First-principles data

* WMoSe3Te, two-dimensional crystal, uniaxial strain of +1.5% in the sheet plane, transverse to the shortest primitive vector, no Poisson relaxation: PBEsol effective mass of electrons 0.49 m_e
* Mg2HfSnO6 (P4/mmm): PBEsol effective mass of electrons 0.25 m_e
* tetragonal SrHfO3 (I4/mcm): r2SCAN effective mass of electrons 0.64 m_e
* m-HfO2, uniaxial strain ε = +1.6% along [010]: r2SCAN effective mass of electrons 1.30 m_e